Computed values

AlB2As3 in I-4m2, no. 119 was studied in TASK, where its computed smallest valence-to-conduction band gap at the same k-point equals 1.292 eV.
Within MS-B86bl, Mg2SeTe(110) surface in I-42d, no. 122 (slab thickness = 4.4 Å) is found to have a computed smallest valence-to-conduction band gap at the same k-point of 3.645 eV.